Calculated properties

With r2SCAN, we obtain for BaCu2Se2 (space group I4/mmm) an electron band mass of 0.26 mₑ.
With r2SCAN, we obtain for KO3Br (space group R3m) (+3.6% equibiaxial strain in (0001)) an electron band mass of 0.71 mₑ.
Calculations on AlB3N4 (space group P-43m) with PBE yield an electron band mass of 0.41 mₑ.
With PBEsol, we obtain for PbNb2O6 (space group P-31m) an electron band mass of 0.99 mₑ.
Measurements on unstrained KTaO3 (perovskite, Pm-3m) find an electron mass of 0.8 m_e (density-of-states, Seebeck coefficient). Calculations on cubic perovskite KTaO3 (-3.6% equibiaxial strain in (001)) with RPBE yield an electron band mass of 0.39 mₑ.
With PBE, we obtain for T2-MgAl2C2 (space group P-3m1) an electron band mass of 0.36 mₑ.
Calculations on cubic Li3Sb with PBEsol+D3 yield an electron band mass of 0.36 mₑ.
Calculations on MgZn2Se2Te (space group P3m1) with PBEsol yield an electron band mass of 0.12 mₑ.
Calculations on hexagonal Li3P (space group P63/mmc) with r2SCAN yield an electron band mass of 0.31 mₑ.
With PBEsol, we obtain for InGaAlP3 (space group P3m1) (+1.6% uniaxial strain parallel to [0001]) an electron band mass of 0.11 mₑ.
Calculations on K2MgZnF6 (space group Fm-3m) with PBEsol yield an electron band mass of 0.52 mₑ.
Calculations on ScInAl2N4 (space group P4mm) with PBE yield an electron band mass of 0.30 mₑ.
With WC, we obtain for ordered Ge0.25Si0.75 (space group P3m1) (-0.8% equibiaxial strain in (0001)) (remark: doubtful) an electron band mass of 0.23 mₑ.
Calculations on antifluorite Li2Te (space group Fm-3m) (-1.2% uniaxial strain parallel to [111]) with PBEsol yield an electron band mass of 0.34 mₑ.
Experimentally, unstrained AlSb (F-43m) has an electron mass of 0.3 m_e (optical). Calculations on AlSb (+1.8% shear deformation between [001] and [110]) with PBE yield an electron band mass of 0.17 mₑ.
With PBE+D3, we obtain for ordered K0.5Li0.5Br (space group P4/mmm) an electron band mass of 0.42 mₑ.
With PBE+D3(BJ), we obtain for CsAu (space group Pm-3m) (-2.4% uniaxial strain along [001]) (remark: doubtful) an electron band mass of 0.24 mₑ.
Calculations on TiSnS4 (space group I-4) (on the lattice of ZrSnS4) with AM05 yield an electron band mass of 0.62 mₑ.
Calculations on cubic perovskite CsCdF3 (+1% equibiaxial strain in (001)) with LDA yield an electron band mass of 0.39 mₑ.
In experiments on InP (F-43m), the electron mass is 0.077 m_e (conductivity). Calculations on InP with GLLB-SC yield an electron band mass of 0.08 mₑ.
With GLLB-SC, we obtain for ordered Sc0.5Al0.5N (space group P-4m2) (ε_biax = +1.5% in the (100) plane, all other strains zero) an electron band mass of 0.73 mₑ.
Calculations on CaBr2 (space group Pnnm) (on the lattice of CaCl2) with PBEsol yield an electron band mass of 0.70 mₑ.
Calculations on cubic BAs (space group F-43m) (-1.5% biaxial strain in the (001) plane) with PBEsol yield an electron band mass of 0.29 mₑ.
With r2SCAN, we obtain for YScIn2N4 (space group P4mm) an electron band mass of 0.34 mₑ.
With MS2, we obtain for MgZn2O3 (space group I4/mmm) (-2.25% uniaxial strain parallel to [001]) an electron band mass of 0.23 mₑ.
Calculations on ordered ZnS0.5Te0.5 (space group P-4m2) with TASK yield an electron band mass of 0.23 mₑ.
With LDA, we obtain for AlBN2 (space group P-4m2) (+1.5% shear deformation between [001] and [100]) an electron band mass of 0.42 mₑ.
With vdW-DF-cx, we obtain for GeSiC2 (space group P-4m2) (-0.5% uniaxial strain along [001]) an electron band mass of 0.30 mₑ.
With WC, we obtain for Rb2Te (space group Fm-3m) (lattice fixed to that of Rb2Se) an electron band mass of 0.29 mₑ.
Calculations on InAl2BN4 (space group P-42m) (+2% uniaxial strain parallel to [001]) with LDA+SOC yield an electron band mass of 0.28 mₑ.
Calculations on CaZn2As2 (space group P-3m1) (lattice fixed to that of CaZn2P2) with PBEsol yield an electron band mass of 0.30 mₑ.
As measured, unstrained GaAs (F-43m) has an electron mass of 0.067 m_e (bulk). With r²SCAN+rVV10, we obtain for GaAs (ε_biax = -4.5% in the (111) plane, all other strains zero) an electron band mass of 0.33 mₑ.